According to r²SCAN, PrFeSb3 [Pbcm] has an average share of the total spin moment per iron atom of 2.26 μB.